first TS in the aqueous-phase, NH$_3$-promoted hydrolysis of the Si-N bond of silicon nitride modeled as the cluster Si(NHSiH$_3$)(OH)$_2$-NHSiH$_3$, 3 further explicit waters, etchant at 1 mol/L, associative path; at this point: Si-O forms and H transfer | B3LYP-D4/C-PCM | Si-N distance (bond to the leaving group): 1.737 Å | magnitude of the imaginary frequency: 699 cm-1 | Si-O distance (forming bond): 1.932 Å | angle between the forming bond and the bond to the leaving group: 87 degrees
first transition state for breaking the Si-N bond of the cluster Si(NHSiH$_3$)$_2$(NH$_2$)-NHSiH$_3$ (modelling silicon nitride) with OH⁻ and N(CH$_3$)$_4$⁺ in water, 3 further explicit waters, etchant at 1 mol/L, its parts already together, associative path; at this point: Si-O forms | B3LYP-D4/C-PCM | Si-N distance (bond to the leaving group): 1.729 Å | magnitude of the imaginary frequency: 115 cm-1 | Si-O distance (forming bond): 2.582 Å | angle between the forming bond and the bond to the leaving group: 80 degrees
Ru (P6$_3$/mmc, No. 194), Si_Ru-N_i pair, 96-atom host supercell | r2SCAN meta-GGA | Si-N distance (in the most stable configuration found): 1.71 Å
first transition state in the aqueous cleavage of the Si-N bond of Si(OSiH3)(NH2)2-NHSiH3 (a cluster model of silicon oxynitride) by HF with HCl, 3 further explicit waters, etchant at 1 mol/L, its parts already together, associative path; at this point: Si-F forms and 4 H transfers | B3LYP-D4/C-PCM | Si-N distance (bond to the leaving group): 1.697 Å | magnitude of the imaginary frequency: 192 cm-1 | Si-F distance (forming bond): 2.368 Å | angle between the forming bond and the bond to the leaving group: 82 degrees
the gas-phase protolysis SiH3N(CH3)2 + (CH3)3CNH2 → SiH3NHC(CH3)3 + HN(CH3)2 | ωB97X-D3(BJ) | Si-N distance (reacting bond in the first reactant): 1.72 Å | Si-N Mayer bond order (reacting bond in the first reactant): 1.11 | Hirshfeld charge on the Si in the first reactant: 0.34 e | H-N distance (reacting bond in the second reactant): 1.02 Å | H-N Mayer bond order (reacting bond in the second reactant): 0.99
second transition state for H$_3$PO$_4$-assisted hydrolysis of the Si–N bond in the silicon nitride cluster model Si(OH)$_3$-NHSiF$_3$ in aqueous solution, 3 further explicit waters, etchant at 1 mol/L, associative path; at this point: H transfer | B3LYP-D4/C-PCM | Si-N distance (bond to the leaving group): 2.047 Å | magnitude of the imaginary frequency: 704 cm-1
the second transition state in the aqueous cleavage of the Si-N bond of Si(OSiH3)3-NHSiH3 (a cluster model of silicon oxynitride) by H2PO4⁻, 3 further explicit waters, etchant at 1 mol/L, associative path; at this point: 2 H transfers | B3LYP-D4/C-PCM | Si-N distance (bond to the leaving group): 1.804 Å | magnitude of the imaginary frequency: 973 cm-1
third transition state in the aqueous cleavage of the Si-N bond of Si(CH3)(OH)2-NHSiH3 (a cluster model of SiCN) by F⁻ with NH4⁺, 3 further explicit waters, etchant at 1 mol/L, its parts already together, associative path; at this point: Si-N breaks | B3LYP-D4/C-PCM | Si-N distance (bond to the leaving group): 2.477 Å | magnitude of the imaginary frequency: 129 cm-1
fourth transition state in the aqueous cleavage of the Si-N bond of Si(OSiH3)3-NHSiH3 (a cluster model of silicon oxynitride) by water (helped by NH3), 3 further explicit waters, etchant at 1 mol/L, associative path; at this point: Si-N breaks | B3LYP-D4/C-PCM | Si-N distance (bond to the leaving group): 2.476 Å | magnitude of the imaginary frequency: 123 cm-1
first intermediate in the aqueous acid hydrolysis of the Si-N bond of SiF$_3$-NHSi(NH$_2$)$_3$ (a cluster model of silicon nitride) with H$_3$O⁺, 3 further explicit waters, etchant at 1 mol/L, associative path; at this point: adduct | B3LYP-D4/C-PCM | Si-N distance (bond to the leaving group): 1.728 Å | Si-O distance (new bond): 1.724 Å | angle between the new bond and the bond to the leaving group: 123 degrees
first activated complex in the rupture of the Si-N bond of the SiCN model cluster SiF$_3$-N(CH$_3$)SiH$_3$ by H2O in aqueous medium, 3 further explicit waters, in pure water, associative path; at this point: Si-O forms | B3LYP-D4/C-PCM | Si-N distance (bond to the leaving group): 1.689 Å | magnitude of the imaginary frequency: 150 cm-1 | Si-O distance (forming bond): 2.311 Å | angle between the forming bond and the bond to the leaving group: 88 degrees
second transition state in the aqueous cleavage of the Si-N bond of Si(NH2)F2-N(SiH3)2 (a cluster model of silicon nitride) by F⁻ with NH4⁺, 3 further explicit waters, etchant at 1 mol/L, its parts already together, associative path; at this point: H transfer | B3LYP-D4/C-PCM | Si-N distance (bond to the leaving group): 1.740 Å | magnitude of the imaginary frequency: 990 cm-1
second activated complex formed as H$_3$PO$_4$ breaks the Si–N bond of SiF$_3$–N(SiH$_3$)$_2$ (a cluster mimicking silicon nitride) in aqueous medium, 4 further explicit waters, etchant at 1 mol/L, associative path; at this point: H transfer | B3LYP-D4/C-PCM | Si-N distance (bond to the leaving group): 1.814 Å | magnitude of the imaginary frequency: 996 cm-1
fourth intermediate in the aqueous cleavage of the Si-N bond of Si(NH2)F2-NHSiH3 (a cluster model of silicon nitride) by HO2⁻ (keeping its O-O bond), 3 further explicit waters, etchant at 1 mol/L, associative path; at this point: adduct | B3LYP-D4/C-PCM | Si-N distance (bond to the leaving group): 1.984 Å
intermediate in the aqueous cleavage of the Si-N bond of Si(NHSiH3)2(OH)-NHSiH3 (a cluster model of silicon nitride) by acetic acid, 3 further explicit waters, etchant at 1 mol/L, associative path; at this point: adduct | B3LYP-D4/C-PCM | Si-N distance (bond to the leaving group): 1.985 Å
third transition state in the aqueous cleavage of the Si-N bond of Si(NH2)3-N(SiH3)2 (a cluster model of silicon nitride) by H2O2 (keeping its O-O bond), 3 further explicit waters, etchant at 1 mol/L, associative path; at this point: Si-O forms and H transfer | B3LYP-D4/C-PCM | Si-N distance (bond to the leaving group): 1.782 Å | magnitude of the imaginary frequency: 122 cm-1 | Si-O distance (forming bond): 2.303 Å | angle between the forming bond and the bond to the leaving group: 171 degrees
first transition state in the aqueous cleavage of the Si-N bond of Si(OPO(OH)2)(OH)2-NHSiH3 (a cluster model of nitride in phosphoric acid) by HF with HCl, 3 further explicit waters, etchant at 1 mol/L, its parts already together, associative path; at this point: Si-F forms and H transfer | B3LYP-D4/C-PCM | Si-N distance (bond to the leaving group): 1.821 Å | magnitude of the imaginary frequency: 178 cm-1 | Si-F distance (forming bond): 2.374 Å | angle between the forming bond and the bond to the leaving group: 173 degrees
TS1 for HF cleavage of the Si-N bond in Si(OH)F$_2$-NHSiH$_3$, a Si3N4 cluster model, in the presence of H$_3$PO$_4$ in water, 3 further explicit waters, etchant at 1 mol/L, its parts already together, associative path; at this point: Si-F forms | B3LYP-D4/C-PCM | Si-N distance (bond to the leaving group): 1.715 Å | magnitude of the imaginary frequency: 152 cm-1 | Si-F distance (forming bond): 2.347 Å | angle between the forming bond and the bond to the leaving group: 82 degrees
second transition state in the aqueous cleavage of the Si-N bond of Si(NH2)(OH)2-N(SiH3)2 (a cluster model of silicon nitride) by HO2⁻ (keeping its O-O bond), 3 further explicit waters, etchant at 1 mol/L, associative path; at this point: H transfer | B3LYP-D4/C-PCM | Si-N distance (bond to the leaving group): 1.765 Å | magnitude of the imaginary frequency: 883 cm-1
sixth transition state in the aqueous cleavage of the Si-N bond of Si(NH2)2(OH)-N(SiH3)2 (a cluster model of silicon nitride) by HF2⁻ with NH4⁺, 3 further explicit waters, etchant at 1 mol/L, its parts already together, associative path; at this point: Si-N breaks | B3LYP-D4/C-PCM | Si-N distance (bond to the leaving group): 2.763 Å | magnitude of the imaginary frequency: 66 cm-1
eighth intermediate in the aqueous cleavage of the Si-N bond of Si(NH2)3-N(SiH3)2 (a cluster model of silicon nitride) by HF with H3PO4, 3 further explicit waters, etchant at 1 mol/L, its parts already together, associative path; at this point: adduct | B3LYP-D4/C-PCM | Si-N distance (bond to the leaving group): 1.808 Å
IM2 in aqueous F⁻ attack cleaving the Si–N bond of the silicon nitride model cluster Si(OH)$_3$–NHSiH$_3$, 2 further explicit waters, etchant at 1 mol/L, associative path; at this point: adduct | B3LYP-D4/C-PCM | Si-N distance (bond to the leaving group): 2.000 Å | Si-F distance (new bond): 1.711 Å | angle between the new bond and the bond to the leaving group: 176 degrees
the second intermediate in the aqueous cleavage of the Si-N bond of Si(OH)3-NHSiH3 (a cluster model of silicon nitride) by OH⁻, 6 further explicit waters, etchant at 1 mol/L, associative path; at this point: adduct | B3LYP-D4/C-PCM | Si-N distance (bond to the leaving group): 2.155 Å
third transition state in the aqueous cleavage of the Si-N bond of Si(NHSiH3)2(NH2)-NHSiH3 (a cluster model of silicon nitride) by two HF, 3 further explicit waters, etchant at 1 mol/L, its parts already together, associative path; at this point: Si-N breaks | B3LYP-D4/C-PCM | Si-N distance (bond to the leaving group): 2.489 Å | magnitude of the imaginary frequency: 157 cm-1